| Compound | Symmetry | Method | Volume per atom [Å³ per atom] |
|---|---|---|---|
| FeIr<sub>2</sub> | Immm, No. 71 | DFT (r2SCAN) | 14 |
| YIn3N4 | I-42m | HSE06+D3 | 16 |